First-principles data

| Crystal | Symmetry | Theory | Result |
|---|---|---|---|
| orthorhombic Sc5Ga2Bi2 | Cmce | r²SCAN | nearest-neighbour Ga–Ga distance 2.72 angstrom; shortest Sc–Ga distance 2.83 angstrom; shortest Sc–Bi distance 3.03 angstrom |
| orthorhombic BaRh2Zn | Pmmn | r²SCAN | shortest Rh–Zn distance 2.54 angstrom; shortest Ba–Rh distance 3.02 angstrom |
| orthorhombic VWCoIr | Pmmm | r²SCAN | shortest V–Ir distance 2.64 angstrom; shortest W–Co distance 2.64 angstrom |
| monoclinic NiPt3B2 | Pm | r²SCAN | shortest Ni–B distance 2.05 angstrom; shortest Pt–B distance 2.13 angstrom |
| MgNiRuSi | F-43m | r²SCAN | shortest Mg–Ni distance 2.53 angstrom; shortest Mg–Ru distance 2.53 angstrom; shortest Ni–Si distance 2.53 angstrom |
| monoclinic Mg4Ag5Ga2 | P2/m | r²SCAN | nearest-neighbour Ga–Ga distance 2.54 angstrom; shortest Ag–Ga distance 2.65 angstrom; nearest-neighbour Ag–Ag distance 2.78 angstrom; shortest Mg–Ag distance 2.85 angstrom; shortest Mg–Ga distance 2.87 angstrom |
| monoclinic Cs3SnTe3 | C2/c | r2SCAN+rVV10 | shortest Sn–Te distance 2.74 angstrom; shortest Cs–Te distance 3.73 angstrom |
| tetragonal PrNiSb2 | P4/nmm | r²SCAN | shortest Ni–Sb distance 2.53 angstrom; nearest-neighbour Sb–Sb distance 3.11 angstrom; shortest Pr–Ni distance 3.26 angstrom |
| orthorhombic Cs2Cu(CO3)2 | Fdd2 | r²SCAN | shortest C–O distance 1.26 angstrom; shortest Cu–O distance 1.92 angstrom; shortest Cs–O distance 3.03 angstrom |
| Sr2ScReO6 | P21/c | r²SCAN | shortest Re–O distance 1.93 angstrom; shortest Sc–O distance 2.06 angstrom; shortest Sr–O distance 2.57 angstrom |
| orthorhombic BaAgIn2Ge | Imm2 | r²SCAN | shortest In–Ge distance 2.74 angstrom; shortest Ag–Ge distance 2.85 angstrom; shortest Ba–Ge distance 3.56 angstrom |
| orthorhombic BaSr3Pt | Cmc2_1 | r2SCAN+rVV10 | shortest Sr–Pt distance 2.96 angstrom; shortest Ba–Pt distance 2.99 angstrom |